Simulation summary

formula	space group	system	method	result
YRh4B4	P42/nmc	Ag substituting for Rh, 6.25% Ag	SG4	density of electronic states g(E) within roughly 0.4 eV on either side of the Fermi level 0.392 states/eV per atom
BeNaAgSiSe$_4$	I-4, tetragonal	-	GW (G0W0 from r2SCAN)	theoretical band gap 2.89 eV